Computed values

Q: What does DFT (r2SCAN) give for Cs2RbYI6 (Fm-3m, No. 225)?
A: The net magnetic moment is 0.00 μB/atom.

Task: estimate the DFT (r2SCAN) result for CdI2-type NiO2.
Answer: net magnetic moment 0.00 μB/atom

Task: estimate the hybrid DFT (HSE06) result for LuO (Fm-3m, No. 225).
Answer: net magnetic moment 0.00 μB/atom

Task: estimate the DFT-PBE result for NaFeCrF6 (P1, No. 1).
Answer: net magnetic moment 0.11 μB/atom

Task: estimate the DFT (r2SCAN) result for PaOsB4 (Cmmm, No. 65).
Answer: net magnetic moment 0.00 μB/atom

Q: What does DFT-PBE give for rock-salt HfN (Fm-3m, No. 225)?
A: The net magnetic moment is 0.00 μB/atom.

Task: estimate the DFT-PBE result for Na3Ge (P63/mmc).
Answer: net magnetic moment 0.00 μB/atom

Task: estimate the r²SCAN+rVV10 result for GdO(NO3) (Aem2, No. 39).
Answer: net magnetic moment 0.00 μB/atom

Q: What does DFT-PBEsol give for Bi5Re2O12 (C2/m, No. 12)?
A: The net magnetic moment is 0.00 μB/atom.

Q: What does r²SCAN+rVV10 give for MgNiSb (P4/nmm, No. 129)?
A: The net magnetic moment is 0.00 μB/atom.

Task: estimate the r²SCAN+rVV10 result for Pb3O2(SO4) (P21/m).
Answer: net magnetic moment 0.00 μB/atom

Task: estimate the r²SCAN+D4 result for MoSCl3 (C2/c, No. 15).
Answer: net magnetic moment 0.00 μB/atom